Calculated properties

r²SCAN predicts that Sc2ZrRh3Si3 (Amm2) has a unscreened plasma energy of free electrons of 3.82 eV, a least unscreened plasma energy over polarisations of 1.72 eV, a lowest plasmon of 17.98 eV, a sunlight absorbed by an opaque piece of 46 %, a daylight through a 10 nm film of 27 % and a width of hyperbolic range of 0.39 eV.